Calculated properties

Calculations on the surface reaction Co(CH2CCH2)(CO)_ads → Co(CO)_ads + CH2CCH2_ads over Co(0001) with r2SCAN+rVV10//rev-vdW-DF2 (remark: the same calculation in rev-vdW-DF2 missed its lab check; the saddle has no imaginary mode on a rigid slab; its magnetic state may differ from rev-vdW-DF2's; the top lies below the separated reactants or products) yield an activation energy (Ea) relative to the adsorbed reactant state of 0.51 eV.
With DD-PBE0 on HSE06 geometries, we obtain for Hf on Zr's site next to Ti on Zr's site in monoclinic ZrO2 (space group P21/c) (charge -1, spin 1/2, about C1 symmetry, nucleus: O with 2 Zr at 2.04 to 2.06 Å and 1 Ti at 2.06 Å, 2.06 Å from the atom with the most spin) a ¹⁷O isotropic hyperfine coupling constant of 2.68 MHz, an electron–nuclear dipolar coupling constant T for ¹⁷O (A∥ = A_iso + 2T) of -1.09 MHz, a CQ(¹⁷O) of -0.54 MHz and a ∫(ρ↑ − ρ↓) dV over the atom's Voronoi cell of 0.000 electrons.
With HSE06 at r2SCAN's lattice, we obtain for the vacancy–S complex (VC–SC) in 4H-silicon carbide (space group P6_3mc) (polytype 4H, total charge Q = +2, local symmetry Cs) an interatomic distance d_S–Si from the defect S, averaged over 3 adjacent Si atoms of 2.186 Å.
With r2SCAN+rVV10, we obtain for the reaction OH* + MeOH → OMe* + H2O (surface group's replacement) on hydroxylated hexagonal La2O3(0001) at a coverage of 10.0 OH per nm² (1.20 nm² slab cell) (remark: the saddle covers only part of the step) a d(H–O) at the TS (bond formed) of 0.99 Å, a d(La–O) at the TS (bond formed) of 2.44 Å, a transition-state interatomic distance of the O–H bond broken in the reaction of 1.68 Å, a TS bond length of the shorter of the two La–O bonds that are cleaved of 2.74 Å, a TS bond length of the longer of the two La–O bonds that are cleaved of 4.82 Å and a lower limit of the transition-state imaginary frequency of 45 cm⁻¹.